First-principles data

alpha-gadolinium(III) sulfide (evaluated at temperature T = 300 K) was studied in r2SCAN, where its median free path (heat carriers) equals 23 nm, its median speed (heat carriers) equals 2.3 km/s and its median lifetime (heat carriers) equals 9.0 ps.

Within r2SCAN and HSE06, Ba2CuHgO4 [P4/mmm] is found to have a highest polar longitudinal frequency of 668 cm-1.

La2Zn2SbAsO2 [P4mm] was studied in r2SCAN, where its volume equals 20.2 Å³ per atom.

Within r2SCAN+rVV10, Ba3SeS2 [P-3m1] (at 600 K) is found to have a cubic forces at classical thermal displacements percent of harmonic of 28, a four phonon percent of heat carrying phonons scattering of 14 and a tunnelling percent of conductivity of 7.

trigonal manganese(II) fluorosulfate (MnS$_2$O$_6$F$_2$) [P-3, no. 147] was studied in r2SCAN+U+rVV10 (remark: without LO-TO splitting), where its top optical phonon equals 1247 cm⁻¹.

triclinic barium hexafluoroarsenate (Ba(AsF$_6$)$_2$) [P1, no. 1] was studied in r2SCAN and r2SCAN+rVV10, where its refractive indices for light polarised (at θ = 42° from z and φ = −174° from x) equals 1.423, its refractive indices for light polarised (at θ = 48° from z and φ = −6° from x) equals 1.429 and its refractive indices for light polarised (at θ = 84° from z and φ = 89° from x) equals 1.436.

orthorhombic CdBeSe$_2$ [Pna2$_1$, no. 33] was studied in r2SCAN (remark: signs depend on the cell's orientation), where its piezoelectric stress coefficient (e15) equals 0.11 C/m², its piezoelectric stress coefficient (e24) equals 0.07 C/m², its piezoelectric stress coefficient (e31) equals 0.10 C/m², its piezoelectric stress coefficient (e32) equals 0.12 C/m² and its piezoelectric stress coefficient (e33) equals -0.11 C/m².

rhombohedral BaSi(BO$_3$)$_2$ [R-3, no. 148] (evaluated at temperature T = 300 K) was studied in r2SCAN, where its lattice thermal conductivity equals 7.8 W/(m K), its isotopically pure lattice thermal conductivity equals 7.8 W/(m K), its lattice thermal conductivity in 100 nm grains equals 5.7 W/(m K), its lattice thermal diffusivity equals 3.5 mm²/s, its isochoric heat capacity equals 2.24 MJ/(m³ K) and its heat capacity weighted anharmonic linewidth percent of frequency equals 1.6.

trigonal Ba$_2$(BO$_3$)I [P-3m1, no. 164] was studied in r2SCAN, where its rms displacement along one axis (Ba, 0 K) equals 3.9 pm and its rms displacement along one axis (Ba, 300 K) equals 10.3 pm.

Within HSE06 with spin–orbit coupling, holes in La3NS3 [Pnma] is found to have a Seebeck coefficient at 300 K (doping 1e+18 per cm³) of 647 μV/K, a Seebeck coefficient at 300 K (doping 1e+19 per cm³) of 449 μV/K, a Seebeck coefficient at 300 K (doping 1e+20 per cm³) of 252 μV/K and a Seebeck coefficient at 300 K (doping 1e+21 per cm³) of 79 μV/K.

Within r2SCAN, monoclinic Na$_2$SnTeO$_6$ [P2$_1$/c, no. 14] (evaluated at temperature T = 600 K) is found to have a lattice thermal conductivity (a) of 3.3 W/(m K), a lattice thermal conductivity (b) of 3.1 W/(m K) and a lattice thermal conductivity (c) of 3.4 W/(m K).

Within r2SCAN, LaIr2B2 [Fddd] is found to have a rms displacement along one axis at 0 K (La) of 0.037 Å, a rms displacement along one axis at 0 K (Ir) of 0.027 Å and a rms displacement along one axis at 0 K (B) of 0.060 Å.

Within r2SCAN and r2SCAN+rVV10, Rb2AgNbSe4 [Fddd, #70] is found to have a static permittivity of 7.1.

Within r2SCAN+rVV10, RbVP2S7 [C2] (at 600 K) is found to have a median speed (heat carriers along the worst direction) of 1.1 km/s and a median lifetime (heat carriers along the worst direction) of 1.3 ps.

Within HSE06 with spin–orbit coupling, p-type transport in monoclinic Ba$_3$Zn$_2$As$_4$ [C2/m, no. 12] is found to have a Seebeck coefficient at 300 K (doping 1e+18 per cm³) of -2 μV/K, a Seebeck coefficient at 300 K (doping 1e+19 per cm³) of 11 μV/K, a Seebeck coefficient at 300 K (doping 1e+20 per cm³) of 72 μV/K and a Seebeck coefficient at 300 K (doping 1e+21 per cm³) of 6 μV/K.

Within r2SCAN, orthorhombic SrGeOS$_2$ [P2$_1$2$_1$2$_1$, no. 19] is found to have a powder d of 0.66 pm/V, a largest d with pump and harmonic polarised alike of 0.90 pm/V and a Miller ratio of 0.027 pm/V.

orthorhombic Hf$_3$O$_3$N$_2$ [Cmcm, no. 63] (evaluated at temperature T = 600 K) was studied in r2SCAN, where its cubic forces at classical thermal displacements percent of harmonic equals 17, its four phonon percent of heat carrying phonons scattering equals 9 and its tunnelling percent of conductivity equals 7.

Within r2SCAN+rVV10, CrSbS4 [C2/m] is found to have a vibrational free energy (50 K) of 43 meV/atom, a vibrational free energy (100 K) of 41 meV/atom, a vibrational free energy (200 K) of 29 meV/atom, a vibrational free energy (298 K) of 6 meV/atom, a vibrational free energy (600 K) of -103 meV/atom and a vibrational free energy (1000 K) of -306 meV/atom.

Within r2SCAN+rVV10, triclinic Cd(C$_2$H$_6$OS)$_2$(SCN)$_2$ [P-1, no. 2] is found to have a mean phonon frequency (N) of 538 cm-1, a mean phonon frequency (H) of 1610 cm-1, a mean phonon frequency (Cd) of 106 cm-1, a mean phonon frequency (C) of 701 cm-1, a mean phonon frequency (O) of 413 cm-1 and a mean phonon frequency (S) of 315 cm-1.

monoclinic Sr$_2$CdUO$_6$ [P2$_1$/c, no. 14] (evaluated at temperature T = 300 K) was studied in r2SCAN, where its cubic forces at classical thermal displacements percent of harmonic equals 15, its four phonon percent of heat carrying phonons scattering equals 13 and its tunnelling percent of conductivity equals 16.

Within r2SCAN+rVV10, rhombohedral AgCrTe$_2$ [R3m, no. 160] is found to have a percent change of axes for 1 percent of volume (a) of 0.42 and a percent change of axes for 1 percent of volume (c) of 0.16.

Within r2SCAN+rVV10, monoclinic Ba$_2$Ti$_3$Se$_8$ [C2/m, no. 12] (remark: has imaginary modes; without LO-TO splitting) is found to have a top optical phonon of 292 cm⁻¹.

Within r2SCAN, rhombohedral Sr$_3$HoRhO$_6$ [R-3c, no. 167] is found to have a strongest Raman line of 521 cm-1, a strongest Raman line percent of area of 22, a strongest Raman line efficiency of 87 ×10⁻⁹ per cm per sr, a total Raman efficiency of 390 ×10⁻⁹ per cm per sr and a mean electronic permittivity of 4.43.

Within HSE06 with spin–orbit coupling, monoclinic Au$_3$SnP$_7$ [P2$_1$/m, no. 11] is found to have a undoped Seebeck coefficient (300 K) of -158 μV/K, a undoped Seebeck coefficient (600 K) of -91 μV/K and a undoped Seebeck coefficient (900 K) of -58 μV/K.

Within r2SCAN+U+rVV10, VMoO5 [P4/n] is found to have a thermal expansion at 300 K (a) of 0.4 ppm/K, a thermal expansion at 300 K (b) of 0.4 ppm/K and a thermal expansion at 300 K (c) of 60.0 ppm/K.

Within r2SCAN+rVV10 and r2SCAN, SrMg5Sb4 [P-3m1] is found to have a strongest infrared line of 225 cm-1, a strongest infrared line's intensity of 1379 km/mol, a total infrared intensity of 3686 km/mol and a highest polar longitudinal frequency of 263 cm-1.

orthorhombic Sr$_3$P$_4$ [Fdd2, no. 43] was studied in r2SCAN+rVV10, where its energy of formation equals -1.16 eV per atom.

Within r2SCAN+rVV10, rhombohedral KGdS$_2$ [R-3m, no. 166] (evaluated at temperature T = 300 K) is found to have a median speed (heat carriers along the best direction) of 1.7 km/s and a median lifetime (heat carriers along the best direction) of 11 ps.

ScP3O9 [Cc] was studied in r2SCAN, where its elastic constant (C46) equals 4.5 GPa.

RbBa4Sb3O [I4/mcm] (at 300 K) was studied in r2SCAN+rVV10, where its lattice thermal conductivity (a) equals 1.0 W/(m K), its lattice thermal conductivity (b) equals 1.0 W/(m K) and its lattice thermal conductivity (c) equals 1.3 W/(m K).

Conduction-band electrons in CaIrO3-type magnesium metasilicate was studied in HSE06 with spin–orbit coupling, where its Seebeck coefficient at 600 K (doping 1e+18 per cm³) equals -463 μV/K, its Seebeck coefficient at 600 K (doping 1e+19 per cm³) equals -269 μV/K and its Seebeck coefficient at 600 K (doping 1e+20 per cm³) equals -103 μV/K.

Within r2SCAN, rhombohedral zinc hexafluorostannate (ZnSnF$_6$) [R-3, no. 148] is found to have a mean phonon frequency (Zn) of 190 cm-1, a mean phonon frequency (Sn) of 222 cm-1 and a mean phonon frequency (F) of 305 cm-1.